MgCoNi in Imma, (101) surface by DFT-r2SCAN => surface energy γ 1.83 J/m²
NaLi3Sr2S4 in P3m1 by r²SCAN+rVV10 => volume 21.4 Å3/atom
Pd$_3$SnO$_5$ (palladium tin oxide) in P2/m by r²SCAN+rVV10 => formation energy from the elements -1.00 eV atom⁻¹
Rb$_3$Cu$_2$Cl$_9$ (rubidium copper chloride) in C2/c by DFT-HSE06 => calculated minimum vertical gap between the valence and conduction bands 1.84 eV, ρ 2.91 g/cc, signed distance to the hull of all other phases (positive above) 97 meV/atom
intermetallic TcAu$_2$Tl$_5$ in P3 by DFT-r2SCAN => formation energy from the elements 0.02 eV atom⁻¹
CoMo$_4$S$_8$ (cobalt molybdenum sulfide) in P3m1 by DFT-PBEsol => G-modulus 35 GPa, modulus of elasticity 84 GPa
lanthanum dialuminide in I4$_1$/amd by DFT-r2SCAN => bulk modulus B 65 GPa; vs measured: LaAl2 (Fd-3m): bulk modulus 69 GPa
Nb$_2$ReCoB$_3$ (niobium rhenium cobalt boride) in Cmcm by DFT-r2SCAN (remark: the magnetic order is undecided) => maximum magnetic moment on an individual atom 0.24 μ_B, volume magnetization μ$_{0M}$ 0.00 T, absolute value of the spin polarization at E$_F$ 0.00 %, ferromagnetic stabilization energy relative to the lowest competing magnetic order -0.4 meV per magnetic atom
LaCoB$_4$ (lanthanum cobalt boride) in Pbam, (101) slab by DFT-r2SCAN => work function φ 3.46 eV
Sn$_2$VO$_5$ (tin vanadium oxide) in C2/c by r²SCAN+U+rVV10 => formation energy from the elements -2.08 eV atom⁻¹
arsenic trifluoride in R3m by r²SCAN+rVV10 => magnetic moment per atom 0.00 μB/atom
Zr$_2$WSe$_7$ (zirconium tungsten selenide) in P$\bar{3}$m1 by r²SCAN+rVV10 => ρ 6.10 g/cc, signed distance to the hull of all other phases (positive above) 348 meV/atom, E$_{coh}$ per atom 4.73 eV atom⁻¹, electronic DOS g(E$_F$) 0.47 per eV per atom